First-principles data

Within DFT-PBEsol, a substitutional P impurity at the O site in Fe<sub>2</sub>O<sub>3</sub> (No. 167) (1 in 24) (remark: doubtful: the cells may be in different spin or electronic states, so their differences needn't come from the stated change) is found to have a net spin moment of the cell of 17 μB.
Within DFT (r2SCAN), the (111) surface of ceria (CeO2) (Fm-3m) (15.6 Å film) is found to have an electron affinity of 4.4 eV. When CeO2 (Fm-3m) is measured, the electron affinity is 4 eV (from conduction band minimum versus vacuum).
Within DFT-PBEsol, the (100) surface of Nb2W3Mo6 (C2/m) (14.2 Å film) is found to have a density of states within about 0.2 eV of the Fermi level of 0.668 states/eV per atom.
Within DFT (LDA), a VMnRuCo(110) slab (No. 216) (6.2 Å film) (remark: doubtful) is found to have a work function of 4.8 eV.
Neutral antisite N on the C sublattice (site 2 of 2) in Hf<sub>5</sub>C<sub>4</sub>N (No. 12) (30-atom cell) was studied in DFT (r2SCAN), where its mean outward shift of the defect site's first shell of neighbours equals 0.014 Å and its largest shift of a host atom equals 0.024 Å.
CsCuF<sub>3</sub> (No. 140) was studied in DFT-PBEsol, where its elastic constant C33 equals 131.8 GPa, its elastic constant C44 equals 22.67 GPa, its Poisson's ratio (Hill average) equals 0.276, its longitudinal speed of sound in a polycrystal equals 3.274 km/s, its transverse speed of sound in a polycrystal equals 1.821 km/s and its elastic Debye temperature equals 238.2 K.
A neutral Sc antisite on the Rh site (4-fold site) in tetragonal Sc2Rh5CuB2 (P4/mbm, tetragonal) (40-atom cell, from the pure elements) was studied in SCAN+rVV10 (remark: doubtful: it includes the strain energy of another functional's geometry), where its defect formation energy equals 1.8 eV.
The (11-20) surface of Hf2CBi (P63/mmc) (8.5 Å film) was studied in AM05, where its work function equals 3.7 eV.
A substitutional Ba impurity at the Sr site in SrPtPd<sub>2</sub>As (No. 12) (1 in 6) was studied in r2SCAN+SOC (remark: doubtful: it includes the strain energy of another functional's geometry), where its substitution energy equals 0.2 eV.
A substitutional Si impurity at the N site (site 3 of 4) in Y<sub>6</sub>ScInN<sub>8</sub> (No. 10) (1 in 16) was studied in r2SCAN+D3(BJ), where its calculated gap between filled and empty levels equals 0.118 eV.
Within DFT (r2SCAN), a substitutional Pb impurity at the Ag site in Y<sub>2</sub>PdAg (No. 225) (25% Pb) is found to have a density of states within about 0.4 eV of the Fermi level of 0.650 states/eV per atom.
Within r2SCAN+D3(BJ), a 2D form of LaFI<sub>2</sub> (No. 194) (1 layer) is found to have an electron affinity of 3.7 eV.
Within DFT-PBEsol, a FePt<sub>5</sub>(10-10) slab (No. 189) (16.5 Å film) is found to have a work function of 5.3 eV.
RbCrSe<sub>2</sub> (No. 160) was studied in PBEsol+U+SOC, where its net moment equals 0.8 μB per atom.
Within PBEsol+SOC, YFeGe (I4/mmm) is found to have a net moment of 0.1 μB per atom.
A neutral vacant Mg site in Mg<sub>6</sub>NiO<sub>8</sub> (No. 225) (30-atom cell, from the pure elements) was studied in MS0 (remark: doubtful: it includes the strain energy of another functional's geometry), where its defect formation energy equals 8.8 eV.